Calculated properties

Within r2SCAN on r2SCAN+rVV10 geometries, a surface Ti atom (bonded to 5 N, and to I of the adsorbate; 0.1 Å below the adsorbate-free surface's top heavy atom; one of 4 alike) beside intact adsorbed HfI4 on bare TiN(100) (coverage 0.86 per nm²) is found to have a Ti Bader charge (ground state) of 1.76 e and a final-state Bader charge of Ti, including the core-hole charge of 1.39 e.